DFT results

- intermetallic ScPt$_{7}$ in Fm-3m, #225: r2SCAN, harmonic lowest optical phonon at Γ (negative if imaginary) by r2SCAN 82 cm⁻¹, highest phonon at Γ without the LO shift by r2SCAN 218 cm⁻¹, lowest phonon among the waves that double the cell (negative if imaginary) by r2SCAN 55 cm⁻¹, most imaginary phonon (negative, or 0 if there is none) by r2SCAN 0 cm⁻¹, top of the phonon spectrum by r2SCAN 240 cm⁻¹, mean phonon frequency by r2SCAN 127 cm⁻¹
- bismuth scandium vanadium oxide (Bi$_{15}$ScV$_{16}$O$_{64}$) in I-4m2, #119: r2SCAN, harmonic lowest optical phonon at Γ (negative if imaginary) by r2SCAN 34 cm⁻¹, highest phonon at Γ without the LO shift by r2SCAN 915 cm⁻¹, lowest phonon among the waves that double the cell (negative if imaginary) by r2SCAN 25 cm⁻¹, most imaginary phonon (negative, or 0 if there is none) by r2SCAN 0 cm⁻¹, top of the phonon spectrum by r2SCAN 933 cm⁻¹, mean phonon frequency by r2SCAN 345 cm⁻¹
- C54 titanium disilicide in Fddd, #70: r2SCAN, harmonic lowest optical phonon at Γ (negative if imaginary) by r2SCAN 197 cm⁻¹, highest phonon at Γ without the LO shift by r2SCAN 442 cm⁻¹, lowest phonon among the waves that double the cell (negative if imaginary) by r2SCAN 125 cm⁻¹, most imaginary phonon (negative, or 0 if there is none) by r2SCAN 0 cm⁻¹, top of the phonon spectrum by r2SCAN 442 cm⁻¹, mean phonon frequency by r2SCAN 281 cm⁻¹
- cubic Hf3AuN in Pm-3m, no. 221: r2SCAN, harmonic lowest optical phonon at Γ (negative if imaginary) by r2SCAN 79 cm⁻¹, highest phonon at Γ without the LO shift by r2SCAN 576 cm⁻¹, lowest phonon among the waves that double the cell (negative if imaginary) by r2SCAN -31 cm⁻¹, most imaginary phonon (negative, or 0 if there is none) by r2SCAN -31 cm⁻¹, top of the phonon spectrum by r2SCAN 586 cm⁻¹
- palmierite-type Nb$_{2}$Ba$_{3}$O$_{8}$: r2SCAN, harmonic lowest optical phonon at Γ (negative if imaginary) by r2SCAN -47 cm⁻¹, highest phonon at Γ without the LO shift by r2SCAN 856 cm⁻¹, lowest phonon among the waves that double the cell (negative if imaginary) by r2SCAN -47 cm⁻¹, most imaginary phonon (negative, or 0 if there is none) by r2SCAN -47 cm⁻¹, top of the phonon spectrum by r2SCAN 874 cm⁻¹
- Pd5Cd2Tl in I4/mmm: r2SCAN, harmonic lowest optical phonon at Γ (negative if imaginary) by r2SCAN 79 cm⁻¹, highest phonon at Γ without the LO shift by r2SCAN 181 cm⁻¹, lowest phonon among the waves that double the cell (negative if imaginary) by r2SCAN 50 cm⁻¹, most imaginary phonon (negative, or 0 if there is none) by r2SCAN 0 cm⁻¹, top of the phonon spectrum by r2SCAN 190 cm⁻¹, mean phonon frequency by r2SCAN 117 cm⁻¹
- intermetallic Li$_{6}$Ba$_{2}$Mg in C2/m, #12: r2SCAN+rVV10, harmonic lowest optical phonon at Γ (negative if imaginary) by r2SCAN 58 cm⁻¹, highest phonon at Γ without the LO shift by r2SCAN 318 cm⁻¹, lowest phonon among the waves that double the cell (negative if imaginary) by r2SCAN 21 cm⁻¹, most imaginary phonon (negative, or 0 if there is none) by r2SCAN 0 cm⁻¹, top of the phonon spectrum by r2SCAN 318 cm⁻¹, mean phonon frequency by r2SCAN 164 cm⁻¹
- Zn$_{2}$AgBO$_{4}$ in Pmn2$_{1}$, #31: r2SCAN, harmonic lowest optical phonon at Γ (negative if imaginary) by r2SCAN 67 cm⁻¹, highest phonon at Γ without the LO shift by r2SCAN 942 cm⁻¹, lowest phonon among the waves that double the cell (negative if imaginary) by r2SCAN 56 cm⁻¹, most imaginary phonon (negative, or 0 if there is none) by r2SCAN 0 cm⁻¹, top of the phonon spectrum by r2SCAN 989 cm⁻¹, mean phonon frequency by r2SCAN 404 cm⁻¹
- zirconium telluride (ZrTe$_{4}$) in P2$_{1}$/m, #11: r2SCAN+rVV10, harmonic lowest optical phonon at Γ (negative if imaginary) by r2SCAN 31 cm⁻¹, highest phonon at Γ without the LO shift by r2SCAN 229 cm⁻¹, lowest phonon among the waves that double the cell (negative if imaginary) by r2SCAN -14 cm⁻¹, most imaginary phonon (negative, or 0 if there is none) by r2SCAN -14 cm⁻¹, top of the phonon spectrum by r2SCAN 232 cm⁻¹
- langasite-type SnGa$_{5}$La$_{3}$O$_{14}$: r2SCAN, harmonic lowest optical phonon at Γ (negative if imaginary) by r2SCAN -21 cm⁻¹, highest phonon at Γ without the LO shift by r2SCAN 756 cm⁻¹, lowest phonon among the waves that double the cell (negative if imaginary) by r2SCAN 50 cm⁻¹, most imaginary phonon (negative, or 0 if there is none) by r2SCAN -21 cm⁻¹, top of the phonon spectrum by r2SCAN 756 cm⁻¹
- scandium tungsten nitride (ScWN$_{3}$) in R3c, #161: r2SCAN, harmonic lowest optical phonon at Γ (negative if imaginary) by r2SCAN 161 cm⁻¹, highest phonon at Γ without the LO shift by r2SCAN 961 cm⁻¹, lowest phonon among the waves that double the cell (negative if imaginary) by r2SCAN 85 cm⁻¹, most imaginary phonon (negative, or 0 if there is none) by r2SCAN 0 cm⁻¹, top of the phonon spectrum by r2SCAN 961 cm⁻¹, mean phonon frequency by r2SCAN 394 cm⁻¹
- cobalt gallium germanide (CoGa$_{6}$Ge$_{2}$) in P-62m, #189: r2SCAN, harmonic lowest optical phonon at Γ (negative if imaginary) by r2SCAN 16 cm⁻¹, highest phonon at Γ without the LO shift by r2SCAN 239 cm⁻¹, lowest phonon among the waves that double the cell (negative if imaginary) by r2SCAN -14 cm⁻¹, most imaginary phonon (negative, or 0 if there is none) by r2SCAN -14 cm⁻¹, top of the phonon spectrum by r2SCAN 248 cm⁻¹